Calculated properties

We ran B3LYP-D4/C-PCM with no outer waters on the [Co(C5HF6O2)(H2O)4]⁺ cation in water (octahedral, quartet, ligand bound by 2 carbonyl O; ligand, in any protonation state: hexafluoroacetylacetonate) and found that its largest harmonic vibrational wave number ν̃ is 3827 1/cm.
We ran PW6B95-D3(BJ)//ωB97X-D3(BJ) on the gas-phase oxidative addition Ir(EtCp)(CO) + CH3OH → IrH(CH3O)(EtCp)(CO) (remark: the same calculation in ωB97M-V missed its lab check on activation energies; strong spin-orbit coupling is left out) and found that its 298 K activation enthalpy for the singlet channel measured from the separated-reactant asymptote is -38.1 kJ mol⁻¹.
When the aqueous cleavage of the Si-Ge bond of Si(GeH3)(OH)2-GeH3 (a cluster model of SiGe) by HF with HCl (3 further explicit waters, etchant at 1 mol/L, its parts already together, associative path) is calculated with ωB97M-V/SMD//B3LYP-D4 (remark: this method missed its lab check; the change with temperature is unreliable; ωB97M-V's barriers for Ge and SiGe are far above those from measured etch rates), the lg(k/s⁻¹) per bond from Eyring theory at 80 °C and c(preassociated etchant) = 1 mol/L is 0.9.
When an N atom (bonded to 3 Si at 1.71 to 1.83 Å; 3.1 Å from the defect's centre; 0.4 Å into the Si from the interface) at an N vacancy with added 2 F (charge +1; 0.2 Å into the Si from the interface) in a stack of Si3N4 on Si(001) is calculated with HSE06 ΔSCF (remark: atoms' shifts narrowly missed their lab check; one small model of the interface), the N 1s binding energy shift with respect to the same atom without the defect is 0.60 eV.
We ran HSE06 on r²SCAN geometries on an O atom (of a hydroxyl; neighbours Ga at 1.84 Å (which has 4 O), Zn at 2.05 Å (4 O); H at 0.981 Å; 0.98 Å from the defect) at interstitial H (charge +1; as a hydroxyl; nearest metals Ga at 2.4 Å, Zn at 2.5 Å, Ga at 3.1 Å, Ga at 3.2 Å and Ga at 3.3 Å) in In-Ga-Zn oxide (amorphous, 1:4:1 metal atomic ratio) (remark: such values missed their lab check; a learned potential made the glass; includes a lasting rearrangement of the glass) and found that its electric quadrupole coupling constant C_Q of the O-17 nucleus is 7.72 MHz and its electric field gradient asymmetry parameter is 0.64.
When the reaction O-H* + (O)2MoCl3* → (O)3MoCl2* + HCl (later ligand exchange; following O-H* + MoCl5 → O-MoCl4* + HCl and then O-H* + O-MoCl4* → (O)2MoCl3* + HCl; the grafted Mo is bonded to two O and one OH of the surface) on hydroxylated α-Al2O3(0001) with 15.3 bridging OH/nm² (slab model with a 1.37 nm² lateral cell) is calculated with rev-vdW-DF2//r²SCAN+rVV10 (remark: not checked against measurements), the overall reaction energy, products separated is 1.01 eV, the reaction energy to the separated products at the best site found is 0.92 eV, the ΔEr to the adsorbed product state, prior to desorption is 0.52 eV and the ΔE_des of the gaseous product is 0.49 eV.
When gaseous Cu(dmap)2 (name: bis(1-dimethylamino-2-propoxo)copper) is calculated with G0W0@ωB97X-D3(BJ)//ωB97X-D3(BJ) (remark: not checked against measurements), the ionisation energy of occupied level 1, counted from the highest, degenerate levels grouped is 7.4 eV, the ionisation energy of occupied level 2, counted from the highest, degenerate levels grouped is 7.9 eV, the ionisation energy of occupied level 3, counted from the highest, degenerate levels grouped is 8.1 eV, the ionisation energy of occupied level 4, counted from the highest, degenerate levels grouped is 8.6 eV, the ionisation energy of occupied level 5, counted from the highest, degenerate levels grouped is 9.1 eV and the ionisation energy of occupied level 6, counted from the highest, degenerate levels grouped is 9.2 eV.
When interstitial O near the interface of SiO2 on the polar faces of 4H-SiC (2.0 Å into the amorphous SiO2 from interface 2, the C face, (000-1), of 4H-SiC against SiO2, bonded to 1 O + 1 Si at charge 0, bonded to 2 Si at charge -2) is calculated with HSE06 hybrid DFT (remark: one site in one model; its rebonding leaves an atom further out short of a bond; its depth differs with its charge; this method missed its lab check), the Fermi contact term of the C-13 hyperfine interaction on the highest-spin-density atom, charge state -1 is 106.0 MHz.
When a pair made of a Ga-site vacancy and an In dopant on a Ga site (V_Ga–In_Ga) in wurtzite GaN (P63mc) (charge -1, spin 1, about Cs symmetry, nucleus: Ga with 4 N at 1.92 to 1.96 Å, 1.92 Å from the atom with the most spin, mean of 2 alike) is calculated with DD-PBE0 on HSE06 geometries, the CQ(⁶⁹Ga) is 13.1 MHz and the spin density integrated over the atom's Voronoi cell is -0.005 electrons.
We ran HISS on a pair made of an O-site vacancy and a Mg dopant on a Si site (V_O–Mg_Si) in α-quartz SiO2 (spin state with total moment 0 μB for defect charge 0 and 1 μB for defect charge -1, metastable form of the defect at charge -1) (remark: one vibration describes it poorly; from an extrapolated curve; such values missed their lab check) and found that its SHR in charge state -1, from the geometry of charge state 0 is 230.
We ran r2SCAN meta-GGA on an O atom (bonded to 4 Ga; 3.03 Å from the defect) at an O vacancy (charge 0; the missing O was bonded to 3 Ga; nearest metals Ga at 1.4 Å, Ga at 1.7 Å, Ga at 2.8 Å, Ga at 3.1 Å and Ga at 3.3 Å) in a-In-Ga-O (cation ratio In:Ga = 1:5) (remark: such values missed their lab check; a learned potential made the glass; includes a lasting rearrangement of the glass; the sign means little, as η is near 1) and found that its electric quadrupole coupling constant C_Q of the O-17 nucleus is 2.70 MHz and its electric field gradient asymmetry parameter is 0.93.
When a shorted capacitor of wurtzite Al0.67Sc0.33N (0001) on Pt(111) and under Ti(0001) (8 cation planes thick, ordered alloy with zigzag chains of the rarer cation, fcc Pt and hcp Ti strained to fit the film, single domain, polarized toward the top interface, planes counted from the interface that the polarization points away from) is calculated with r²SCAN+rVV10 (remark: not checked against measurements; an electrode reconstructed; an interface reacted), the layer-projected DOS at the Fermi energy, cation layer 1 is 0.022 per eV per cation, the layer-projected DOS at the Fermi energy, cation layer 2 is 0.0042 per eV per cation, the layer-projected DOS at the Fermi energy, cation layer 3 is 0.00043 per eV per cation, the layer-projected DOS at the Fermi energy, cation layer 4 is 0.00022 per eV per cation, the layer-projected DOS at the Fermi energy, cation layer 5 is 0.00052 per eV per cation and the layer-projected DOS at the Fermi energy, cation layer 6 is 0.0060 per eV per cation.
We ran r²SCAN+rVV10//rev-vdW-DF2 on the reaction AlH(hfac)* → Al(hfac)* + H* on Al/Cu-terminated θ-CuAl2(101) (hfac: hexafluoroacetylacetonate) (remark: the same calculation in rev-vdW-DF2 missed its lab check) and found that its activation energy from the adsorbed reactant is 0.64 eV.
We ran PBEsol ΔSCF on HSE06 geometries on an In atom (bonded to 5 O at 2.09 to 2.17 Å; 2.3 Å from the defect's centre; 1.8 Å into the amorphous In3GaZn2O8 from the interface) at an O vacancy (charge +2; 0.4 Å into the amorphous HfO2 from the interface) in a stack of amorphous HfO2 on amorphous In3GaZn2O8 (remark: atoms' shifts narrowly missed their lab check; one small model of the interface; includes a wider rearrangement of the stack; atoms move off their sites) and found that its indium 3d binding energy minus its average over the interior of the amorphous In3GaZn2O8 lacking the defect is 0.43 eV, its In 3d binding energy shift due to initial-state effects, relative to the line averaged over the interior of the amorphous In3GaZn2O8 before the defect is introduced is 0.46 eV and its core-hole relaxation contribution to the In 3d chemical shift vs. the defect-free a-In3GaZn2O8 interior average is -0.03 eV.
We ran PBE0-D3(BJ)/SMD//B3LYP-D4 on the aqueous reaction HF + H16GeOSi9 (SMILES O[Si]12[SiH2][SiH]3[SiH2][SiH]([SiH2][SiH]([SiH2]3)[GeH2]1)[SiH2]2) → H17FGeOSi9 (SMILES O[Si]1(F)[SiH2][SiH]2[SiH2][SiH]([GeH3])[SiH2][SiH]([SiH2]2)[SiH2]1) (non-ionized species at 1 mol·L⁻¹ in pure water, solvent not modeled explicitly) (remark: checked against only a few measurements; the continuum hydrates HF too weakly) and found that its reaction Gibbs energy ΔrG at 25 °C is -55.6 kJ mol⁻¹.
When a vacancy of As next to interstitial H in zinc-blende AlAs (F-43m) (charge +2, C3v symmetry, local vibrational mode: the highest of 3, mainly a stretch of Al-H) is calculated with HSE06 at r²SCAN's lattice, the vibrational wavenumber in the harmonic approximation using a cell with 64 sites and a single k point is 1539 1/cm.
We ran HSE06-D3(BJ)//r²SCAN+rVV10 on the ligand transfer F* + CCl4 → Cl* + CFCl3, which hands Cl to a top In atom (originally bonded to 6 F) on InF3(01-12) (1.17 nm² cell) (remark: not checked against measurements; includes a rearrangement after desorption) and found that its energy change on desorption of the gaseous product is -0.07 eV.
When bulk InSb (F-43m) in which 6.25% of the antimony sites are occupied by silicon (impurity density 9.0×10²⁰ cm⁻³) (periodic doping, neutral charge state, lattice vectors held at pristine r2SCAN+rVV10 values, SOC off) is calculated with HSE06 on r²SCAN geometries (remark: not checked against measurements), the number of valence-band holes per acceptor is 1 and the calculated band gap Eg of the undoped host is 0.315 eV.
We ran DD-PBE0 on HSE06 geometries on a pair made of a Nb dopant on a Hf site and a La dopant on a Hf site (Nb_Hf–La_Hf) in monoclinic HfO2 (charge -1, spin 1/2, about C1 symmetry, nucleus: Hf with 7 O at 2.04 to 2.25 Å, 3.51 Å from the atom with the most spin) (remark: hardly checked against measurements for such a metal; the isotropic part lacks core polarization) and found that its ¹⁷⁷Hf Fermi contact hyperfine interaction is 6.39 MHz and its ¹⁷⁷Hf anisotropic hyperfine parameter b (A∥ = a + 2b) is 0.26 MHz.
When the reaction SiH2Cl2* → SiH2Cl* + Cl* on Si-terminated IrSi(011) (axes b < a < c) precovered with 4.4 PF3 per nm² (1.57 nm² cell) is calculated with optB88-vdW//rev-vdW-DF2 (remark: the same calculation in rev-vdW-DF2 missed its lab check on clean surfaces' barriers), the activation energy from the adsorbed reactant is 1.10 eV, the activation barrier for the back reaction starting from separately adsorbed products is 1.51 eV and the transition-state energy referenced to the vapor-phase reactant is 0.63 eV.
When a neutral Be atom on In's site in clean InN(0001)-2×2 with In adatoms (1.30 nm² cell) is calculated with r²SCAN+rVV10 (remark: the polar slab has an unscreened field; the reference's carrier lies at the surface, so it depends on that one's depth), the Bader charge of the Be atom (in the top atomic layer (a site that bears an adatom)) is 1.72 e, the Bader charge of the Be atom (in the top atomic layer (a threefold site)) is 1.73 e, the Bader charge of Be in the second subsurface layer is 1.74 e and the net atomic charge of Be from Bader analysis, fifth atomic layer is 1.74 e.
When a C atom (in C4H10AlO; bonded to H, O and 2 C) of the adsorbed product of the step Si-H* + AlMe2(OiPr) → Si-AlMe(OiPr)* + CH4 on (100)-oriented Si0.5Ge0.5 in the 2×1 dimer reconstruction with one chemisorbed H at every dimer atom (at a coverage of 0.82/nm²) is calculated with r²SCAN+rVV10 (remark: one random arrangement of the alloy; the product may have lower forms), the internuclear distance of the carbon-hydrogen bond is 1.11 angstrom, the internuclear distance of the carbon-oxygen bond is 1.42 angstrom, the interatomic distance between bonded C atoms is 1.52 angstrom and the z − z(top heavy atom of the adsorbate-free surface) is 3.4 angstrom.
When the band of the Si-F stretch of F bonded to Si (one mode per cell) at the reacting site before the step F* + SiF3* → SiF4 (earlier: SiF4 dissociates at its bond to F) on bare Mo(110) (1.1 nm² cell) is calculated with DFT (PBEsol), the mean internuclear distance r of the bonds taking part in the stretch is 1.599 angstrom.
When a Mn dopant on a Zn site (Mn_Zn) in MgZnO2 (Pmc21) (ordered alloy, elemental reference states for all atomic chemical potentials) is calculated with r²SCAN with HSE06 band edges (remark: not checked against measurements), the defect formation enthalpy with the Fermi energy at midgap is -0.51 eV and the ground-state defect charge for EF − EV = Eg/2 is 0.00 e.